First-principles data

formula & system & method & remark & result \\
\hline
16-formula-unit anatase TiO$_2$ cell containing 1 substitutional Er_Ti and 1 interstitial H_i & lowest arrangement found, stress-free, space group Pm & PBEsol & not checked against measurements & lowest Γ-point optical phonon frequency (49-atom cell, no LO-TO splitting) 58 1/cm; maximum zone-center optical frequency ω$_{max}$ for the 49-atom cell excluding LO-TO splitting 3425 1/cm \\
perovskite BaZrO$_3$ with 1 N and 1 F both substituting for O per 8 formula units & lowest arrangement found, stress-free, space group Pmm2 & PBEsol & not checked against measurements; its symmetry isn't settled & lowest Γ-point optical phonon frequency (40-atom cell, no LO-TO splitting) 19 1/cm; maximum zone-center optical frequency ω$_{max}$ for the 40-atom cell excluding LO-TO splitting 896 1/cm \\
GdScO$_3$ (perovskite) & (110) film at 0% biaxial strain, space group P-1 & PBEsol & not checked against measurements & lowest Γ-point optical phonon frequency (20-atom cell, no LO-TO splitting) 80 1/cm; maximum zone-center optical frequency ω$_{max}$ for the 20-atom cell excluding LO-TO splitting 664 1/cm \\
perovskite superlattice with BaTiO$_3$ and BaZrO$_3$ layered parallel to the (111) plane & 1 and 1 cation planes in turn, stress-free, space group Fm-3m & PBEsol & not checked against measurements & lowest Γ-point optical phonon frequency (40-atom cell, no LO-TO splitting) 92 1/cm; maximum zone-center optical frequency ω$_{max}$ for the 40-atom cell excluding LO-TO splitting 777 1/cm \\
(Zn, Ta) co-doped rutile TiO$_2$ with 2 Zn and 4 Ta on Ti sites in 12 formula units & lowest arrangement found, stress-free, space group Cmmm & PBEsol & not checked against measurements & lowest Γ-point optical phonon frequency (36-atom cell, no LO-TO splitting) 31 1/cm; maximum zone-center optical frequency ω$_{max}$ for the 36-atom cell excluding LO-TO splitting 855 1/cm \\
perovskite (SrZrO$_3$)_8 cell with 2 H inserted interstitially and 1 of the Sr sites left empty & lowest arrangement found, stress-free, space group Pm & PBEsol & not checked against measurements & lowest Γ-point optical phonon frequency (41-atom cell, no LO-TO splitting) 59 1/cm; maximum zone-center optical frequency ω$_{max}$ for the 41-atom cell excluding LO-TO splitting 3587 1/cm \\
Nd-doped anatase TiO$_2$ with 2 Nd substituting for Ti and 1 oxygen vacancy per 16 formula units & lowest arrangement found, stress-free, space group P1 & PBEsol & not checked against measurements; the anatase cell is partly reconstructed; functionals give different space groups & lowest Γ-point optical phonon frequency (47-atom cell, no LO-TO splitting) 57 1/cm \\